According to GGA-PBEsol, orthorhombic Ag2SiSTe2 in Cmc2_1, orthorhombic has a harmonic average of the effective mass of holes over crystal directions of 0.535 mₑ, a polycrystalline shear modulus in the Voigt-Reuss-Hill approximation of 14.67 GPa, a Hill Young's modulus EH of 40.24 GPa, a Voigt-Reuss-Hill Poisson ratio ν_VRH of 0.372 and a longitudinal wave speed cL in a polycrystal of 3.558 km/s.
At the MN15-L level, tetragonal ordered Mg0.5Hg0.5SiP2 in I-4, tetragonal shows a harmonic average of the effective mass of holes over crystal directions of 0.739 mₑ.
At the r²SCAN+D3(BJ) level, NaAlP2Se4S2 in P1 shows a harmonic average of the effective mass of holes over crystal directions of 1.048 mₑ, a maximum zone-centre phonon frequency ω_max of the modelled cell of 539.6 cm⁻¹ and a NaAlP2Se6–NaAlP2S6 mixing energy (C2 endmembers as reference) of 6.043 meV per atom.
According to LDA, rhombohedral ordered AlP0.125As0.375Sb0.5 in R3m, rhombohedral has a harmonic average of the effective mass of holes over crystal directions of 0.260 mₑ.
At the LDA level, monoclinic KAgCdS2 in P2/c, monoclinic shows a harmonic average of the effective mass of holes over crystal directions of 0.877 mₑ.
According to TASK, trigonal SrBePH in P3m1, trigonal has a harmonic average of the effective mass of holes over crystal directions of 1.010 mₑ.
At the GGA-PBEsol level, tetragonal Zr2Pd2AlSb in I-42d, tetragonal shows a harmonic average of the effective mass of holes over crystal directions of 0.549 mₑ, a polycrystalline shear modulus in the Voigt-Reuss-Hill approximation of 59.26 GPa, a Hill Young's modulus EH of 154.5 GPa, an elastic stiffness coefficient c11 of 198.8 GPa and an elastic stiffness coefficient c12 of 99.01 GPa.
At the r²SCAN level, tetragonal CsAgS in P4/nmm, tetragonal (remark: doubtful) shows a harmonic average of the effective mass of holes over crystal directions of 0.901 mₑ.
At the r²SCAN level, K2TlTaSe4 in I-42m (remark: doubtful) shows a harmonic average of the effective mass of holes over crystal directions of 1.076 mₑ.
According to rVV10, hexagonal C6N6O3 in P6_3/m, hexagonal (remark: doubtful) has a harmonic average of the effective mass of holes over crystal directions of 7.865 mₑ.
At the r²SCAN+D3(BJ) level, orthorhombic SbAsOS2 in Cmc2_1, orthorhombic shows a harmonic average of the effective mass of holes over crystal directions of 0.592 mₑ and a maximum zone-centre phonon frequency ω_max of the modelled cell of 741.8 cm⁻¹.
At the GGA-PBEsol level, BeMg4S3Te2 in R3m shows a harmonic average of the effective mass of holes over crystal directions of 0.464 mₑ, a polycrystalline shear modulus in the Voigt-Reuss-Hill approximation of 8.22 GPa, a Hill Young's modulus EH of 23.34 GPa, an elastic stiffness coefficient c11 of 57.79 GPa and an elastic stiffness coefficient c12 of 48.26 GPa.
At the r²SCAN level, monoclinic Ca2MgTeS2 in C2/c, monoclinic shows a harmonic average of the effective mass of holes over crystal directions of 0.519 mₑ and a maximum zone-centre phonon frequency ω_max of the modelled cell of 311.0 cm⁻¹.
At the AK13 level, orthorhombic Rb2AuAs in Cmcm, orthorhombic shows a harmonic average of the effective mass of holes over crystal directions of 2.425 mₑ.
At the BEEF-vdW level, BaMg3O4 in Cmmm shows a harmonic average of the effective mass of holes over crystal directions of 1.125 mₑ.
According to GGA-PBEsol, tetragonal Li2CdTiO4 in I-4, tetragonal has a harmonic average of the effective mass of holes over crystal directions of 2.577 mₑ, a polycrystalline shear modulus in the Voigt-Reuss-Hill approximation of 29.17 GPa, a Hill Young's modulus EH of 77.44 GPa, an elastic stiffness coefficient c11 of 92.19 GPa, an elastic stiffness coefficient c12 of 61.16 GPa and an elastic stiffness coefficient c13 of 64.88 GPa.
At the r²SCAN level, Sr2SnO2Se2 in C2/m shows a harmonic average of the effective mass of holes over crystal directions of 0.907 mₑ and a maximum zone-centre phonon frequency ω_max of the modelled cell of 581.6 cm⁻¹.
According to r²SCAN, tetragonal ZnTlInSnP4 in I-4, tetragonal has a harmonic average of the effective mass of holes over crystal directions of 0.121 mₑ, a maximum zone-centre phonon frequency ω_max of the modelled cell of 345.4 cm⁻¹ and a ZnIn2SnP4–ZnTl2SnP4 mixing energy (I-42m endmembers as reference) of 0.581 meV per atom.
According to BEEF-vdW, rhombohedral CdAl4P4S in R3m, rhombohedral has a harmonic average of the effective mass of holes over crystal directions of 0.428 mₑ.
At the GGA-PBEsol level, RbKNb2O6 in R3m (remark: doubtful) shows a harmonic average of the effective mass of holes over crystal directions of 1.632 mₑ.
According to r²SCAN+D3(BJ)-ATM, tetragonal LaIn2O4I in P4/mmm, tetragonal has a harmonic average of the effective mass of holes over crystal directions of 0.760 mₑ.
According to r²SCAN, orthorhombic CaSn2Se3 in Immm, orthorhombic has a harmonic average of the effective mass of holes over crystal directions of 0.143 mₑ.
According to r²SCAN, monoclinic GaScGe2O7 in C2, monoclinic (remark: doubtful) has a harmonic average of the effective mass of holes over crystal directions of 1.513 mₑ.
At the BLYP level, trigonal Ba3Zr2SnO9 in P-3m1, trigonal shows a harmonic average of the effective mass of holes over crystal directions of 1.214 mₑ.
According to PBEsol+D3, tetragonal BeZnGe2As4 in I-4, tetragonal has a harmonic average of the effective mass of holes over crystal directions of 0.118 mₑ.
At the r²SCAN level, monoclinic CsRb2NbSe3Te in Cm, monoclinic shows a harmonic average of the effective mass of holes over crystal directions of 1.868 mₑ and a maximum zone-centre phonon frequency ω_max of the modelled cell of 319.5 cm⁻¹.
At the MN15-L level, tetragonal Rb2MnCl4Br2 in I4/mmm, tetragonal (remark: doubtful) shows a harmonic average of the effective mass of holes over crystal directions of 1.518 mₑ.
According to LDA, monoclinic Mg2PbSnS4 in P2/m, monoclinic has a harmonic average of the effective mass of holes over crystal directions of 0.319 mₑ.
At the r²SCAN+D3(BJ) level, monoclinic GaAl4BP6 in Cm, monoclinic shows a harmonic average of the effective mass of holes over crystal directions of 0.392 mₑ.
According to BLYP, orthorhombic Sr4SbCl5 in Immm, orthorhombic (remark: doubtful) has a harmonic average of the effective mass of holes over crystal directions of 0.596 mₑ.
According to WC, tetragonal PbZn3O4 in P-4m2, tetragonal has a harmonic average of the effective mass of holes over crystal directions of 1.521 mₑ.
At the GGA-PBEsol level, monoclinic CaTlInBr2Cl2 in Cm, monoclinic shows a harmonic average of the effective mass of holes over crystal directions of 1.409 mₑ, a maximum zone-centre phonon frequency ω_max of the modelled cell of 231.1 cm⁻¹ and a CaTlInBr4–CaTlInCl4 mixing energy (Cm endmembers as reference) of 2.757 meV per atom.